compound, system, theory, remark, Q_Bader of Ir (ground state) [e], q_Bader(Ir) with the core hole (hole charge included) [e], initial-state Ir 4f7/2 CLS range over like atoms (max − min) [eV]
pristine Ir(111), "surface Ir atom (bonded to 9 Ir, and to Ru of the adsorbate; level with the adsorbate-free surface's top heavy atom; one of 4 alike) beside the adsorbed product of the step Ru(EtCp)2 → Ru(EtCp)* + EtCp*, coverage 0.98 per nm²", r2SCAN on r2SCAN+rVV10 geometries, the product may have lower forms, -0.09, -0.24, 0.34